First-principles data

zinc-blende GaAs (F-43m), O on As's site next to Si on As's site, charge 0, Cs symmetry by PBEsol at r2SCAN's lattice → mean O–Ga distance over 3 neighbors of the defect O atom in a 64-site cell with one k-point 2.020 angstrom, mean Si–Ga distance over 4 neighbors of the defect Si atom in a 64-site cell with one k-point 2.371 angstrom